VCu (space group P4/mmm), on the lattice of VPt by DFT-r2SCAN → mean NN distance 2.686 Å, average Cu-site bond length (12 nearest neighbors) 2.708 Å
trigonal Fe$_3$SrBa$_2$O$_9$ (space group P$\bar{3}$m1, no. 164), +2.25% shear strain between [11-20] and [1-100] by DFT-r2SCAN → mean NN distance 2.063 Å